Task: estimate the r2SCAN result for Zr₅Sn₃S (112̄2) (P6₃/mcm).
Answer: work function 3.90 eV

Q: What does r2SCAN give for the (211) surface of Y3InN (Pm-3m)?
A: The work function is 2.86 eV.

Task: estimate the r2SCAN+rVV10 result for ThGe₂ (100) (Cmmm).
Answer: work function 3.99 eV

Q: What does r2SCAN give for Rh₆CuGa₅ (100) (Cmmm)?
A: The work function is 4.79 eV.

Task: estimate the r2SCAN result for Tb₂NiRh₂ (001) (Cmce) (nonmagnetic calculation).
Answer: work function 3.09 eV

Task: estimate the PBEsol result for Y₂Sc₃Rh₂ (001) (C2/m).
Answer: work function 2.91 eV

Q: What does r2SCAN give for ZrCuCd (111) (Cmcm)?
A: The work function is 4.06 eV.

Q: What does r2SCAN+rVV10 give for Zr₅Te₈ (0001) (R3̄m)?
A: The work function is 3.85 eV.

Q: What does r2SCAN give for Pt₂Tl₃ (101̄1) (R3̄c)?
A: The work function is 4.17 eV.

Task: estimate the r2SCAN+rVV10 result for BiIn₂Te₃ (105) (Immm).
Answer: work function 4.36 eV

Q: What does r2SCAN give for Nd₂MgNi₂ (201) (P4/mbm) (nonmagnetic calculation)?
A: The work function is 3.05 eV.

Q: What does r2SCAN give for the (01-11) surface of ScNi2In2 (P-3m1) (no spin)?
A: The work function is 4.12 eV.

Task: estimate the r2SCAN result for Y₃In₅ (111) (Cmcm).
Answer: work function 3.58 eV

Task: estimate the r2SCAN result for the (100) surface of Mg3RhIn (Cmcm).
Answer: work function 3.95 eV

Task: estimate the r2SCAN result for TaV₃C (101) (Pnma).
Answer: work function 3.80 eV

Task: estimate the r2SCAN result for HfRu₃B (221) (Pm3̄m).
Answer: work function 4.54 eV